Crystal, Space group, System, Functional, Remark, Result
InB3N2P2, "Pmm2, no. 25", "(010) biaxial strain, ε = -3%", r2SCAN+rVV10, -, E_strained − E_unstrained 52.20 meV per atom; ⟨σ∥⟩ (tension positive) -20.96 GPa
Co5Ni4, "I4/mmm, no. 139", under +1.5% shear between [001] and [110], EAM (force field), -, E_strained − E_unstrained 0.714 meV per atom; shear stress τ 1.279 GPa
InBP2, "P3m1, no. 156", "(0001) biaxial strain, ε = +0.75%", PET-OMat-S (machine-learned potential), -, E_strained − E_unstrained 0.686 meV per atom; ⟨σ∥⟩ (tension positive) 0.861 GPa
TiNb2Mn3, "P4/mmm, no. 123", "under uniaxial strain of +3.6% in the [001] direction, other dimensions fixed", PET-OMat-S (machine-learned potential), -, E_strained − E_unstrained 18.46 meV per atom; tension-positive uniaxial stress 11.26 GPa
rhombohedral LaAlO3, R-3c, +2% biaxial strain in the (10-10) plane, PET-OMat-S (machine-learned potential), -, E_strained − E_unstrained 7.848 meV per atom; ⟨σ∥⟩ (tension positive) 6.364 GPa
In4Se3, "Pnnm, no. 58", under +3.6% shear between [010] and [001], PBEsol, -, E_strained − E_unstrained 3.209 meV per atom; shear stress τ 1.053 GPa
galena (PbS), "Fm-3m, no. 225", "+1% biaxial strain parallel to (110), zero out-of-plane strain", PET-MAD-S 1.6 (machine-learned potential), -, E_strained − E_unstrained 2.184 meV per atom; ⟨σ∥⟩ (tension positive) 1.260 GPa
TiWNiAl5, P2, +3% uniaxial strain along [010], EAM (force field), doubtful: it relaxed to a cell whose proportions differ from the given one's by over 8%, E_strained − E_unstrained 3.900 meV per atom; tension-positive uniaxial stress 2.396 GPa
CoPt2Ni9, "P-3m1, no. 164", "(0001) biaxial strain, ε = +1%", PET-OMat-S (machine-learned potential), -, E_strained − E_unstrained 2.811 meV per atom; ⟨σ∥⟩ (tension positive) 3.791 GPa
ZnO, "F-43m, no. 216", under +3.38% shear between [110] and [001], PBEsol+U, -, E_strained − E_unstrained 2.717 meV per atom; shear stress τ 2.189 GPa
rock salt NbC, "Fm-3m, no. 225", under +3.38% shear between [110] and [001], MS2, -, E_strained − E_unstrained 6.823 meV per atom; shear stress τ 5.907 GPa
TiHf2NbO8, "Cm, no. 8", uniaxially strained by +2.4% along [001], SevenNet-l3i5 (machine-learned potential), -, E_strained − E_unstrained 4.606 meV per atom; tension-positive uniaxial stress 4.593 GPa
CuCd2GaS4, I-42m, "-1.5% uniaxial strain along [001], other dimensions held", MACE-MPA-0 (machine-learned potential), -, E_strained − E_unstrained 1.344 meV per atom; tension-positive uniaxial stress -1.270 GPa
D022 VPt3, "I4/mmm, no. 139", "under uniaxial strain of -3% in the [001] direction, other dimensions fixed", SevenNet-0 (machine-learned potential), -, E_strained − E_unstrained 13.79 meV per atom; tension-positive uniaxial stress -10.04 GPa
Hf2Zr3N4, P-3m1, -1.5% biaxial strain in the (0001) plane, SevenNet-l3i5 (machine-learned potential), -, E_strained − E_unstrained 7.607 meV per atom; ⟨σ∥⟩ (tension positive) -6.127 GPa
Mg2PN3, "Cmc21, no. 36", uniaxially strained by +0.75% along [001], MACE-MPA-0 (machine-learned potential), -, E_strained − E_unstrained 0.333 meV per atom; tension-positive uniaxial stress 1.303 GPa
U2Rh2Sn, "P4/mbm, no. 127", "(001) biaxial strain, ε = +3%", PET-OMat-S (machine-learned potential), -, E_strained − E_unstrained 13.76 meV per atom; ⟨σ∥⟩ (tension positive) 3.732 GPa
CaAu2Sn7, "I4/mmm, no. 139", "under uniaxial strain of +2.25% in the [001] direction, other dimensions fixed", r²SCAN, doubtful, E_strained − E_unstrained 2.891 meV per atom
Zr3TiSe8, "Cmmm, no. 65", uniaxially strained by -1.5% along [010], SOGGA, -, E_strained − E_unstrained 2.628 meV per atom; tension-positive uniaxial stress -2.254 GPa
C, "C2/m, no. 12", "under uniaxial strain of +1% in the [100] direction, other dimensions fixed", MACE-MPA-0 (machine-learned potential), -, E_strained − E_unstrained 2.228 meV per atom; tension-positive uniaxial stress 11.54 GPa
Ti2CoPt2CuAl2, "P-4m2, no. 115", under +3% shear between [001] and [100], PET-OMat-S (machine-learned potential), not the ground state, E_strained − E_unstrained 3.310 meV per atom; shear stress τ 2.486 GPa
Sn2Pb3Si3, "Amm2, no. 38", "+1.5% biaxial strain parallel to (001), zero out-of-plane strain", r²SCAN, -, E_strained − E_unstrained 4.361 meV per atom; ⟨σ∥⟩ (tension positive) 1.452 GPa
TiMo2Si3Ge3, "C2, no. 5", uniaxially strained by -1.2% along [010], PET-OMAD-S (machine-learned potential), -, E_strained − E_unstrained 1.798 meV per atom; tension-positive uniaxial stress -3.449 GPa
Fe3CoN4, "P-43m, no. 215", "(001) biaxial strain, ε = +0.5%", PET-OMat-S (machine-learned potential), -, E_strained − E_unstrained 0.264 meV per atom; ⟨σ∥⟩ (tension positive) 0.935 GPa